{"formula": "ordered Ga₀.₇₅Al₀.₂₅P₀.₂₅As₀.₇₅", "sg": "Amm2, #38", "case": "-1.6% [010] uniaxial strain", "xc": "GFN1-xTB (tight binding)", "strain energy [meV per atom]": 1.572, "σ_uniaxial (tensile > 0) [GPa]": -1.448}
{"formula": "AgLiF₂", "sg": "Cm, #8", "case": "under uniaxial strain of -2.4% in the [100] direction, other dimensions fixed", "xc": "DFT (PBEsol)", "strain energy [meV per atom]": 3.166, "σ_uniaxial (tensile > 0) [GPa]": -2.909}
{"formula": "β-V₂Zn₂O₇", "case": "(010) biaxial strain, ε = +3%", "xc": "DFT (PBEsol)", "strain energy [meV per atom]": 8.502, "average in-plane normal stress (+ tensile, − compressive) [GPa]": 4.095}
{"formula": "ordered PbZr₀.₅Ti₀.₅O₃", "sg": "P4mm, #99", "case": "+1.5% [100] uniaxial strain", "xc": "DFT (PBE)", "strain energy [meV per atom]": 1.069, "σ_uniaxial (tensile > 0) [GPa]": 1.527}
{"formula": "SnPbGe2Si16", "sg": "Pm", "case": "+3% biaxial strain in the (001) plane", "xc": "GFN1-xTB (tight binding)", "strain energy [meV per atom]": 16.92, "average in-plane normal stress (+ tensile, − compressive) [GPa]": 3.662}
{"formula": "orthorhombic ScLaO₃", "sg": "Pnma, #62", "case": "+3% [001] uniaxial strain", "xc": "DFT (PBEsol)", "strain energy [meV per atom]": 7.751, "σ_uniaxial (tensile > 0) [GPa]": 6.520}
{"formula": "ζ-Fe2N-type W₂C", "case": "+1.6% [001] uniaxial strain", "xc": "PET-OMat-S (machine-learned potential)", "strain energy [meV per atom]": 3.518, "σ_uniaxial (tensile > 0) [GPa]": 5.464}
{"formula": "Te2As2S", "sg": "C2/m", "case": "+2.4% biaxial strain in the (100) plane", "xc": "DFT-LDA", "strain energy [meV per atom]": 8.458, "average in-plane normal stress (+ tensile, − compressive) [GPa]": 2.111}
{"formula": "Ta₂O₅", "sg": "Cmmm, #65", "case": "+2% [010] uniaxial strain", "xc": "CHGNet 0.3.0 (machine-learned potential)", "strain energy [meV per atom]": 3.300, "σ_uniaxial (tensile > 0) [GPa]": 3.579}
{"formula": "CoFe3B4", "sg": "Pm", "case": "-3.6% biaxial strain in the (010) plane", "xc": "MACE-MPA-0 (machine-learned potential)", "strain energy [meV per atom]": 23.37, "average in-plane normal stress (+ tensile, − compressive) [GPa]": -14.70}
{"formula": "ordered Cd₀.₅Zn₀.₅S₀.₇₅Se₀.₂₅", "sg": "P3m1, #156", "case": "+3.6% [11̄00] uniaxial strain", "xc": "Stillinger-Weber (force field)", "strain energy [meV per atom]": 8.876, "σ_uniaxial (tensile > 0) [GPa]": 3.520}
{"formula": "CuCo", "sg": "P6̄m2, #187", "case": "-0.8% [112̄0] uniaxial strain", "xc": "MEAM (force field)", "strain energy [meV per atom]": 0.474, "σ_uniaxial (tensile > 0) [GPa]": -1.636}
{"formula": "cubic SrTiO3", "sg": "Pm-3m", "case": "-1% uniaxial strain along [001]", "xc": "optB88-vdW", "strain energy [meV per atom]": 1.114, "σ_uniaxial (tensile > 0) [GPa]": -2.958}
{"formula": "ZnSnN2", "sg": "R3m", "case": "-2% biaxial strain in the (0001) plane", "xc": "DFT-LDA", "strain energy [meV per atom]": 12.04, "average in-plane normal stress (+ tensile, − compressive) [GPa]": -7.456}
{"formula": "NbTi₇C₄", "sg": "R3m, #160", "case": "(101̄0) biaxial strain, ε = -1.2%", "xc": "GFN1-xTB (tight binding)", "strain energy [meV per atom]": 3.207, "average in-plane normal stress (+ tensile, − compressive) [GPa]": -4.219}
{"formula": "ordered Ge₀.₂Si₀.₈C", "sg": "Cm, #8", "case": "-1.5% [010] uniaxial strain", "xc": "GFN1-xTB (tight binding)", "strain energy [meV per atom]": 2.783, "σ_uniaxial (tensile > 0) [GPa]": -5.202}
{"formula": "Mo₂Sn₂N₅F₅", "sg": "Pm, #6", "case": "shear strain of +2.25% between the [001] and [010] directions", "xc": "DFT (PBEsol)", "remark": "doubtful: the cells may differ in a second way, such as a distortion that only some of them made, so their differences needn't come from the stated change", "strain energy [meV per atom]": -19.71, "shear stress [GPa]": 0.465}
{"formula": "ordered CdS₀.₅Se₀.₅", "sg": "P4/mmm, #123", "case": "-0.8% [001] uniaxial strain", "xc": "r2SCAN+D4", "strain energy [meV per atom]": 0.481, "σ_uniaxial (tensile > 0) [GPa]": -0.915}
{"formula": "W4SeS7", "sg": "Cm", "case": "-2% biaxial strain in the (100) plane", "xc": "PET-OMat-S+D3(BJ) (machine-learned potential)", "strain energy [meV per atom]": 12.43, "average in-plane normal stress (+ tensile, − compressive) [GPa]": -5.738}
{"formula": "Ga₅P₂Bi₃", "sg": "Imm2, #44", "case": "(100) biaxial strain, ε = -4.5%", "xc": "PET-OMAD-S (machine-learned potential)", "strain energy [meV per atom]": 31.28, "average in-plane normal stress (+ tensile, − compressive) [GPa]": -4.218}
{"formula": "ordered In₀.₅GaAl₀.₅Se₃", "sg": "R3, #146", "case": "-1% [0001] uniaxial strain", "xc": "optB88-vdW", "strain energy [meV per atom]": 0.592, "σ_uniaxial (tensile > 0) [GPa]": -0.833}
{"formula": "löllingite-type RuAs₂", "case": "(001) biaxial strain, ε = +1.6%", "xc": "MACE-MPA-0 (machine-learned potential)", "strain energy [meV per atom]": 10.65, "average in-plane normal stress (+ tensile, − compressive) [GPa]": 5.957}
{"formula": "PbMg", "sg": "P4/mmm, #123", "case": "(001) biaxial strain, ε = +2.4%", "xc": "DFT (PBE)", "remark": "doubtful", "strain energy [meV per atom]": 3.030}
{"formula": "BaZrAl8", "sg": "C2/m", "case": "+3.6% uniaxial strain along [010], other dimensions held", "xc": "MACE-MPA-0 (machine-learned potential)", "strain energy [meV per atom]": 6.644, "σ_uniaxial (tensile > 0) [GPa]": 2.686}
{"formula": "MoNbN₂", "sg": "P3m1, #156", "case": "shear strain of +0.75% between the [11̄00] and [0001] directions", "xc": "SevenNet-l3i5 (machine-learned potential)", "strain energy [meV per atom]": 0.186, "shear stress [GPa]": 0.741}
{"formula": "YHg", "sg": "Pm-3m", "case": "+2% biaxial strain in the (001) plane", "xc": "PET-OMat-S (machine-learned potential)", "strain energy [meV per atom]": 5.379, "average in-plane normal stress (+ tensile, − compressive) [GPa]": 1.658}
{"formula": "Al2NP", "sg": "P3m1", "case": "-1% biaxial strain in the (11-20) plane", "xc": "PET-OMAD-S (machine-learned potential)", "strain energy [meV per atom]": 1.966, "average in-plane normal stress (+ tensile, − compressive) [GPa]": -2.178}
{"formula": "FeCdOS", "sg": "R3m, #160", "case": "-1% [0001] uniaxial strain", "xc": "PET-OMat-S (machine-learned potential)", "remark": "doubtful: it relaxed to a cell whose proportions differ from the given one's by over 8%", "strain energy [meV per atom]": 0.615, "σ_uniaxial (tensile > 0) [GPa]": -1.217}
{"formula": "PtS₂", "sg": "P3̄m1, #164", "case": "+3% [11̄00] uniaxial strain", "xc": "r2SCAN+rVV10", "remark": "doubtful: it relaxed to a cell whose proportions differ from the given one's by over 8%", "strain energy [meV per atom]": 8.469, "σ_uniaxial (tensile > 0) [GPa]": 4.966}
{"formula": "Mg2CdZnO4", "sg": "Pm", "case": "+2% biaxial strain in the (001) plane", "xc": "SevenNet-l3i5 (machine-learned potential)", "strain energy [meV per atom]": 4.880, "average in-plane normal stress (+ tensile, − compressive) [GPa]": 2.927}
{"formula": "Ni₃IrSi₈", "sg": "R3̄m, #166", "case": "(0001) biaxial strain, ε = -2.4%", "xc": "PET-MAD-S 1.6 (machine-learned potential)", "strain energy [meV per atom]": 14.51, "average in-plane normal stress (+ tensile, − compressive) [GPa]": -7.326}
{"formula": "ZnCdMgTe₃", "sg": "P3m1, #156", "case": "(0001) biaxial strain, ε = +1%", "xc": "SevenNet-l3i5 (machine-learned potential)", "strain energy [meV per atom]": 1.388, "average in-plane normal stress (+ tensile, − compressive) [GPa]": 0.658}